Simulation summary

With r²SCAN, we obtain for Zr2GaGe3 [Amm2] a smallest germanium–germanium separation d_min of 2.63 Å, a Ga–Ge nearest-neighbor distance of 2.69 Å and a Zr–Ge nearest-neighbor distance of 2.76 Å. With r²SCAN+rVV10, we obtain for Pt5RhTe12 [C2/m, #12] a Rh–Te nearest-neighbor distance of 2.66 Å and a Pt–Te nearest-neighbor distance of 2.69 Å. With r²SCAN, we obtain for WMoNiB2 [Imm2, #44] a smallest boron–boron separation d_min of 1.85 Å, a Ni–B nearest-neighbor distance of 2.08 Å, a Mo–B nearest-neighbor distance of 2.32 Å and a W–B nearest-neighbor distance of 2.32 Å. Calculations on LaPt2Ga [Pnma, #62] with r²SCAN yield a Pt–Ga nearest-neighbor distance of 2.58 Å and a La–Pt nearest-neighbor distance of 3.07 Å. With r²SCAN, we obtain for La5Si3O [I4/mcm] a La–O nearest-neighbor distance of 2.38 Å, a smallest silicon–silicon separation d_min of 2.70 Å and a La–Si nearest-neighbor distance of 3.13 Å. With r²SCAN, we obtain for HfTi3In2C2 [P3m1] a Ti–C nearest-neighbor distance of 2.13 Å, a Hf–C nearest-neighbor distance of 2.24 Å and a Ti–In nearest-neighbor distance of 3.02 Å. Calculations on TaW4Mo4 [I4/mmm, #139] with r²SCAN yield a smallest molybdenum–molybdenum separation d_min of 2.70 Å, a smallest tungsten–tungsten separation d_min of 2.74 Å and a Ta–Mo nearest-neighbor distance of 2.77 Å. With r²SCAN, we obtain for Ba2LaMg [P4mm, #99] a La–Mg nearest-neighbor distance of 3.42 Å, a Ba–Mg nearest-neighbor distance of 3.79 Å and a Ba–La nearest-neighbor distance of 3.99 Å. Calculations on Tl2ZnSnCl6 [P1, #1] with r²SCAN+rVV10 yield a Zn–Cl nearest-neighbor distance of 2.23 Å, a Sn–Cl nearest-neighbor distance of 2.50 Å and a Tl–Cl nearest-neighbor distance of 3.06 Å. Calculations on SrMg2AuSn [I4mm, #107] with r²SCAN yield an Au–Sn nearest-neighbor distance of 2.76 Å, a Mg–Au nearest-neighbor distance of 2.76 Å and a Sr–Sn nearest-neighbor distance of 3.50 Å. With r²SCAN+rVV10, we obtain for AlSnBrCl4 [C2/m, #12] an Al–Cl nearest-neighbor distance of 2.13 Å and a Sn–Br nearest-neighbor distance of 2.72 Å. Calculations on Rb2Co2RhS4 [Fmmm, #69] with r²SCAN yield a Co–S nearest-neighbor distance of 2.21 Å, a Rh–S nearest-neighbor distance of 2.32 Å and a Rb–S nearest-neighbor distance of 3.38 Å. Calculations on CoPd3 [R-3m, #166] with r²SCAN yield a Co–Pd nearest-neighbor distance of 2.59 Å and a smallest palladium–palladium separation d_min of 2.72 Å. With r²SCAN+U, we obtain for Rb3Ce(AsO4)2 [P-3m1] an As–O nearest-neighbor distance of 1.65 Å, a Ce–O nearest-neighbor distance of 2.36 Å and a Rb–O nearest-neighbor distance of 2.67 Å. With r²SCAN, we obtain for Cu6OF11 [Amm2, #38] a Cu–O nearest-neighbor distance of 1.86 Å and a Cu–F nearest-neighbor distance of 1.91 Å. Calculations on SrIn6Sn4 [P-6m2, #187] with r²SCAN yield an In–Sn nearest-neighbor distance of 3.04 Å and a Sr–Sn nearest-neighbor distance of 3.66 Å. With r²SCAN, we obtain for Sr2Mg6IrPd [Fm-3m] a Mg–Ir nearest-neighbor distance of 2.53 Å, a Mg–Pd nearest-neighbor distance of 2.55 Å and a Sr–Mg nearest-neighbor distance of 3.59 Å. Calculations on KLi2UCl6 [C2/c, #15] with r²SCAN+U yield a Li–Cl nearest-neighbor distance of 2.33 Å, a U–Cl nearest-neighbor distance of 2.75 Å and a K–Cl nearest-neighbor distance of 3.04 Å. Calculations on Hf2TiNi3PdAs4 [Pm] with r²SCAN yield a Ni–As nearest-neighbor distance of 2.32 Å, a Pd–As nearest-neighbor distance of 2.49 Å, a Hf–As nearest-neighbor distance of 2.59 Å and a Ti–As nearest-neighbor distance of 2.65 Å. With r²SCAN+rVV10, we obtain for K2TlInCl4 [P2/m, #10] a K–Cl nearest-neighbor distance of 3.10 Å, an In–Cl nearest-neighbor distance of 3.19 Å and a Tl–Cl nearest-neighbor distance of 3.20 Å. With r²SCAN+U, we obtain for SrCoF4 [P2_1, #4] a Co–F nearest-neighbor distance of 2.01 Å and a Sr–F nearest-neighbor distance of 2.45 Å. With r²SCAN, we obtain for NiAs-type manganese antimonide a Mn–Sb nearest-neighbor distance of 2.80 Å. Calculations on Sc2Mg2PtAuZn2 [P-4m2, #115] with r²SCAN yield a Sc–Pt nearest-neighbor distance of 2.80 Å, a Sc–Zn nearest-neighbor distance of 2.80 Å, a Mg–Pt nearest-neighbor distance of 2.81 Å, a Mg–Zn nearest-neighbor distance of 2.81 Å and a Mg–Au nearest-neighbor distance of 2.84 Å. Calculations on AcPtBr [P-3m1, #164] with r²SCAN+rVV10 yield a smallest platinum–platinum separation d_min of 2.70 Å, a Pt–Ac nearest-neighbor distance of 3.06 Å and an Ac–Br nearest-neighbor distance of 3.22 Å. Calculations on bismuth(III) oxide [P1, #1] with r²SCAN yield a Bi–O nearest-neighbor distance of 2.08 Å. With r²SCAN, we obtain for SrPd3B [I4mm, #107] a Pd–B nearest-neighbor distance of 2.09 Å and a Sr–Pd nearest-neighbor distance of 2.93 Å. Calculations on YZrRu4 [F-43m, #216] with r²SCAN yield a smallest ruthenium–ruthenium separation d_min of 2.61 Å, an Y–Ru nearest-neighbor distance of 3.07 Å and a Zr–Ru nearest-neighbor distance of 3.07 Å. Calculations on ErCo4B4 [P4_2/nmc, #137] with r²SCAN yield a smallest boron–boron separation d_min of 1.75 Å, a Co–B nearest-neighbor distance of 2.03 Å and an Er–Co nearest-neighbor distance of 2.80 Å. With r²SCAN+rVV10, we obtain for Y5Te8 [C2/m, #12] an Y–Te nearest-neighbor distance of 2.99 Å. With r²SCAN, we obtain for Ca3Cu3(PO4)4 [P2_1/c, #14] a P–O nearest-neighbor distance of 1.51 Å, a Cu–O nearest-neighbor distance of 1.90 Å and a Ca–O nearest-neighbor distance of 2.28 Å. Calculations on Ba3CaPa2N6 [C2/m, #12] with r²SCAN yield a Pa–N nearest-neighbor distance of 2.16 Å, a Ca–N nearest-neighbor distance of 2.59 Å and a Ba–N nearest-neighbor distance of 2.75 Å. Calculations on Fe2Co4GaSi [R-3m, #166] with r²SCAN yield a Co–Si nearest-neighbor distance of 2.38 Å, a Fe–Co nearest-neighbor distance of 2.40 Å and a Co–Ga nearest-neighbor distance of 2.46 Å.